First-principles data

Task: estimate the DFT (PBE) result for Ge(Ga) (next to 2 P and 2 Sb) in Ga3AlPSb3 in Cm (8.33% Ge-doped).
Answer: lattice constant a 14.11 Å, lattice constant b 4.323 Å, lattice constant c 7.381 Å, mean distance from the doped site to its 4 nearest neighbours 2.666 Å and change in volume per atom 0.570 %

Q: What does DFT (PBEsol) give for a neutral O vacancy (site 1 of 2) in Cu2InScO4 in P-3m1 (32-atom cell, from the pure elements)?
A: The formation energy is 4.0 eV.

Task: estimate the DFT (PBEsol) result for Ag2In5 in C2/m.
Answer: density of states within about 0.4 eV of the Fermi level 0.417 states/eV per atom

Q: What does SevenNet-l3i5+D3(BJ) (machine-learned potential) give for Cu2InAlO4 in C2/m?
A: The bulk modulus is 157 GPa.

When AlN (P63mc) is measured, the band gap is 6.0 eV (wurtzite, 300 K).
Task: estimate the HSE06@PBE result for wurtzite aluminium nitride.
Answer: calculated smallest direct gap 5.356 eV

Task: estimate the r2SCAN meta-GGA result for the (110) surface of LiPd2Sb in Fm-3m (6.8 Å film) (remark: doubtful: it includes the strain energy of another functional's geometry).
Answer: surface energy 0.8 J/m²

Task: estimate the SevenNet-0 (machine-learned potential) result for LiAlSiGeO6 in C2.
Answer: transverse speed of sound in a polycrystal 4.050 km/s and elastic Debye temperature 613.0 K

Q: What does WC give for the (100) surface plane of TaNbN2 in Imm2 (7.4 Å thick film)?
A: The work function is 3.9 eV.

Task: estimate the DFT (PBEsol) result for the (11-20) surface plane of hexagonal-diamond germanium (H-passivated thin film, t = 12.0 Å).
Answer: distance between the film's outermost nuclei other than H 9.920 Å and shortest distance between two atoms other than H 2.437 Å

As measured, Fe0.25Ni0.75 (Pm-3m) has a saturation moment per atom of 1.22 μB (single crystal, 300 K, atomically ordered, volume magnetization).
Task: estimate the PW91 result for Ni3Fe in Pmmn.
Answer: magnetic moment 1.2 μB per atom

Task: estimate the PET-OMAD-S (machine-learned potential) result for the (10-10) surface of Pd2Si in P-62m (5.6 Å film).
Answer: surface energy 1.7 J/m²

Task: estimate the DFT (PBEsol) result for the (11-20) surface plane of AlTaCSi in R3m (6.1 Å thick film).
Answer: density of states within about 0.2 eV of the Fermi level 0.422 states/eV per atom

Q: What does r2SCAN meta-GGA give for the (110) surface plane of rock-salt nickel monohydride (11.7 Å thick film)?
A: The density of states within about 0.2 eV of the Fermi level is 0.487 states/eV per atom.

Task: estimate the r2SCAN meta-GGA result for neutral O(i) in ReO3-type tungstia (32-atom supercell, O-rich conditions).
Answer: formation energy 3.4 eV

Q: What does PET-OMat-S (machine-learned potential) give for the (010) surface plane of W4Ag in Fmmm (6.7 Å thick film)?
A: The surface energy is 2.5 J/m².

Task: estimate the DFT (PBE) result for the (110) surface plane of B2 ruthenium monoaluminide in Pm-3m (6.4 Å thick film).
Answer: mean distance to the nearest neighbour 2.581 Å, distance between the film's outermost nuclei 4.218 Å and shortest distance between two atoms 2.574 Å